Simulation summary

cubic Cs2PtAuO6 (Fm-3m) (pressure: 15 GPa) was studied in PBE, where its volume equals 13.5 Å³/atom.